| formula | space group | system | method | result |
|---|---|---|---|---|
| SbB3N4 | P-6m2 | on the lattice of AlB3N4 | DFT-LDA | DOS within ~0.2 eV of E_F 0.193 states/eV per atom |
| Pb6OTe5 | C2/m | - | DFT (PBE) | E_form -0.44 eV/atom |